Calculated properties

## BaCu2Si2O7 (Pnma)
DFT-r2SCAN results
electron effective mass: 9.30 m_e

## Na2BaSnS4 (I-42m)
r2SCAN+rVV10 results
electron effective mass: 0.45 m_e

## CsMn2P6O18 (P-1)
r2SCAN+U results
electron effective mass: 7.00 m_e

## α-tin monoselenide (Pnma)
r2SCAN+rVV10 results
electron effective mass: 0.23 m_e